## cesium-I, r2SCAN structure
LAK + Boltzmann transport with a constant mean free path results
remark: not checked against measurements
transverse Lorentz-force magnetoresistance Δρ/ρ (mean over three axes, B × MFP = 100 T nm): 0.012 %
transverse Lorentz-force magnetoresistance Δρ/ρ (mean over three axes, B × MFP = 1000 T nm): 0.41 %
longitudinal orbital magnetoresistance Δρ/ρ at Bℓ = 100 T nm, averaged over three axes: 0.008 %
longitudinal orbital magnetoresistance Δρ/ρ at Bℓ = 1000 T nm, averaged over three axes: 0.27 %

## bare (110) face of tungsten, reaction CF3COOH → C2OF3* + O* + H* (in which further bonds part too), 1.13 nm² cell
RPBE//r2SCAN+rVV10 results
remark: not checked against measurements; other bonds change too
reaction energy with the products still adsorbed and the surface annealed, referenced to the separated reactants: -3.38 eV

## gas-phase dissociative ionization e⁻ + InH(NEt2) → In(NEt2) + H⁺ + 2 e⁻
CCSD(T)//ωB97X-D3(BJ) results
remark: not checked against measurements
thermodynamic threshold (T = 0 K): 14.59 eV

## gas-phase dissociative ionization e⁻ + EtSH → C2H5 + SH⁺ + 2 e⁻, parent molecule: ethanethiol
B2GP-PLYP-D3(BJ)//ωB97X-D3(BJ) results
remark: not checked against measurements
thermodynamic threshold (T = 0 K): 13.31 eV

## bcc Mo(110) / 7 atomic planes of N-terminated WC-type TaN(0001) / bcc Mo(110) junction, listed from the bottom up, matched at 15:14:15 surface cells, strained by up to 0.9%, close-packed rows parallel
DFT (PBEsol) results
remark: the same calculation in r2SCAN missed its lab check; an idealized interface
adhesion energy per unit area at the upper Mo/TaN interface: 5.69 J/m²

## H at the (10-13)[1-210] symmetric tilt boundary in hexagonal close-packed Ru, interstitial, 2.25 solute atoms per nm²
r2SCAN meta-GGA results
nearest-neighbor H-Ru distance (shortest): 1.92 Å
net atomic charge of the H solute from Bader analysis: -0.20 e
increase in normal expansion over the pure, solute-free grain boundary: 0.02 Å

## Ga2O3 in the amorphous phase, O atom (bonded to 3 Ga; 2.24 Å from the defect) at an O vacancy (charge +2; the missing O was bonded to 4 Ga; nearest metals Ga at 2.1 Å, Ga at 2.2 Å, Ga at 2.3 Å, Ga at 2.4 Å and Ga at 3.3 Å)
r2SCAN meta-GGA results
remark: such values missed their lab check; a learned potential made the glass; the sign means little, as η is near 1
electric quadrupole coupling constant C_Q of the O-17 nucleus: 5.22 MHz
η_Q: 0.90

## Cl replacing Ti at the (011) twin boundary of C54-type TiSi2, 0.88 solute atoms per nm², with a the shortest axis and c the longest
r2SCAN meta-GGA results
nearest-neighbor Cl-Si distance (shortest): 2.32 Å
nearest-neighbor Cl-Ti distance (shortest): 2.50 Å
net atomic charge of the Cl solute from Bader analysis: -0.78 e
increase in normal expansion over the pure, solute-free grain boundary: 0.05 Å